| compound | symmetry | case | functional | remark | result |
|---|---|---|---|---|---|
| Ru3PtNiAl5 | P4mm | +1.5% shear strain between [001] and [100] | MACE-MPA-0 (machine-learned potential) | - | strain energy E_s 0.941 meV per atom; shear stress σ_s 1.494 GPa |
| Ba2ZrS2Te2 | I4/mmm | [001] axis strained uniaxially by +3% | mBEEF | - | strain energy E_s 4.332 meV per atom; uniaxial stress (tension positive) 1.439 GPa |
| ordered In0.4Ga0.6As0.8Sb0.2 | I-4m2 | [100] axis strained uniaxially by +1% | r2SCAN | - | strain energy E_s 0.730 meV per atom; uniaxial stress (tension positive) 0.928 GPa |
| SrAg2SnS4 | I222 | uniaxial [010] strain of -2.4%, laterally clamped | PBEsol | - | strain energy E_s 2.782 meV per atom; uniaxial stress (tension positive) -1.509 GPa |
| anti-CdCl2-type dicesium oxide | - | biaxially strained by +1.5% in the (0001) plane | LDA | - | strain energy E_s 1.576 meV per atom; ⟨σ_∥⟩ (tension positive) 0.537 GPa |
| SnPtO4 | Cmmm | biaxially strained by +1.5% in the (100) plane | rev-vdW-DF2 | - | strain energy E_s 7.939 meV per atom; ⟨σ_∥⟩ (tension positive) 7.373 GPa |
| Ga5Al2P3Sb4 | R3m | biaxially strained by +2% in the (0001) plane | vdW-DF2 | - | strain energy E_s 6.694 meV per atom; ⟨σ_∥⟩ (tension positive) 1.864 GPa |
| ordered ZrSe1.5Te0.5 | C2/m | [010] axis strained uniaxially by +1% | r2SCAN+D3(BJ) | - | strain energy E_s 0.746 meV per atom; uniaxial stress (tension positive) 0.953 GPa |
| NbSe2Cl2 | - | sheet, uniaxially strained in-plane by -1%, normal to a shortest lattice vector | PET-MAD-S 1.6 (machine-learned potential) | - | strain energy E_s 0.580 meV per atom; uniaxial stress (tension positive) -0.519 N/m |
| SnSi4C | Imm2 | biaxially strained by -3.6% in the (001) plane | PBEsol | doubtful | strain energy E_s 25.26 meV per atom |
| ordered In0.25Ga0.75Sb0.5As0.5 | P3m1 | uniaxial [1-100] strain of +3.6%, laterally clamped | PET-MAD-S 1.6 (machine-learned potential) | - | strain energy E_s 9.651 meV per atom; uniaxial stress (tension positive) 3.067 GPa |
| HfZrTiNi4As3P | Pm | -1% biaxial strain in the (001) plane | r2SCAN | - | strain energy E_s 2.638 meV per atom; ⟨σ_∥⟩ (tension positive) -2.705 GPa |
| AgAu2Pb | Cmc21 | biaxially strained by -1.5% in the (100) plane | MACE-MPA-0 (machine-learned potential) | - | strain energy E_s 1.034 meV per atom; ⟨σ_∥⟩ (tension positive) -0.480 GPa |
| D0a MoNi3 | - | (010) biaxial strain, ε_∥ = +2.4%, ε_⊥ = 0 | PET-OMat-S (machine-learned potential) | - | strain energy E_s 20.64 meV per atom; ⟨σ_∥⟩ (tension positive) 11.02 GPa |
| ordered Ga0.5Al0.5P0.5As0.5 | Pmm2 | biaxially strained by -3% in the (001) plane | PBEsol | - | strain energy E_s 15.99 meV per atom; ⟨σ_∥⟩ (tension positive) -4.049 GPa |
| Ti4AlN3 | P63/mmc | -1.2% biaxial strain in the (0001) plane | MACE-MPA-0 (machine-learned potential) | - | strain energy E_s 4.093 meV per atom; ⟨σ_∥⟩ (tension positive) -4.936 GPa |